First-principles data

tetragonal AlMn2Ni (space group I-4m2) by DFT (r2SCAN) → unscreened Drude plasma frequency ħω_p 2.49 eV, lowest plasmon energy ħω_pl 17.69 eV, fraction of incident sunlight absorbed by an opaque specimen 46 %, light transmittance τ_v of a 10 nm layer 22 %, hyperbolic bandwidth 0.00 eV, mean interband ε″ (800–2500 nm) 31